| Formula | Space group | System | Functional | Result | expt. |
|---|---|---|---|---|---|
| BaPd(NO2)4·H2O | No. 14 | - | hybrid DFT (HSE06) | theoretical E_g (direct) 3.87 eV | - |
| IrLi12Pa3Se16 | No. 1 | - | hybrid DFT (HSE06) | theoretical E_gap 0.54 eV | - |
| Pb | Fm-3m | (110) surface | r²SCAN+rVV10 | work function 3.82 eV | Pb (Fm-3m): work function = 4.2 eV |
| Mn4O24Sb4Sr7Zn | No. 1 | - | hybrid DFT (HSE06) | theoretical E_gap 2.33 eV | - |
| ordered In0.5Ga0.5Bi | No. 122 | - | r²SCAN+rVV10 | equilibrium crystal shape (ECS) elongation 1; equilibrium morphology flatness 1.02; area fraction of the dominant facet family in the Wulff shape 47 %; area-weighted mean surface energy from the Wulff construction 0.482 J/m²; E_form (5 nm NP) 0.118 eV/atom; sphericity of the Wulff shape 0.94 | - |
| Co6Sc12Te(111) | No. 204 | - | DFT (r2SCAN) | specific surface energy 1.40 J/m² | - |
| S2Sb2Te | No. 62 | - | hybrid DFT (HSE06) | theoretical E_g (direct) 1.83 eV | - |
| Fe7Re2 | No. 164 | - | DFT (r2SCAN) | E_f 0.02 eV/atom | - |